1. Zn4S3Se (R-3m), at 1.5 GPa: PET-OMat-S (machine-learned potential) cell volume per atom 17.0 A^3/atom
2. HfSi2N4 (R3m), -3% biaxial strain in the (11-20) plane: DFT (PBEsol) theoretical energy band gap 1.96 eV
3. BiTiLaO6 (P312): DFT (PBE) heat of formation -2.34 eV atom⁻¹
4. ordered V3As1.5P0.5 (Cmc21): DFT (PBE) cell volume per atom 14.4 A^3/atom